Computed values

DFT (PBEsol) run on pristine Rh(111), band of the C-C stretch of CH bonded to two C and Rh (mixed with the skeletal bend at Rh bonded to two C and 9 Rh; the 2nd highest in wavenumber of 3 such; one mode per cell) at the reacting site after the step RuCp2 → Ru(C5H5)* + C5H5*, 1.0 nm² per periodic cell (remark: not checked against measurements; the product may have lower forms) finished: infrared intensity (per cell, field normal to the surface) = 0.4 km/mol
DFT (PBEsol) run on β-Si₃N₄(0001) with NH₂ and NH coverages of 6.0 and 6.0 nm⁻², band of the free N-H stretch of weakly hydrogen-bonded NH2 bonded to Si (one mode per cell) at the reacting site before the step N-HfCl2(NH2)* + NH3 → N-HfCl(NH2)2* + HCl (earlier: HfCl4 binds at N-H and loses Cl as HCl, then NH3 replaces the grafted group's Cl with NH2, releasing HCl), 1.5 nm² per periodic cell (remark: not checked against measurements) finished: infrared intensity (per cell, field normal to the surface) = 2.0 km/mol
DFT (PBEsol) run on pristine Mo(110), band of the C-H stretch of CH2 bonded to two Mo and N (the lower in wavenumber of 2 such; one mode per cell) at the reacting site after the step NMe2* → MeN=CH2* + H* (earlier: NMe2 is adsorbed alone), 1.1 nm² per periodic cell (remark: not checked against measurements; the product may have lower forms) finished: infrared intensity (per cell, field normal to the surface) = 0.2 km/mol
DFT (PBEsol) run on low-cristobalite SiO₂(101) (single-silanol coverage: 4.9 nm⁻²), band of the Si-O stretch of OH bonded to Si (mixed with the bend of OH bonded to Si; motion of the slab's own bonds; 7 modes per cell) at the reacting site before the step O-SiMe3* + Al2Me6 → O-Al2Me5* + SiMe4 (earlier: SiMe3(NMe2) binds at O-H and loses NMe2 as HNMe2), 1.6 nm² per periodic cell (remark: not checked against measurements; rough, from few k-points) finished: infrared intensity (per cell, summed over both in-plane directions) = 800 km/mol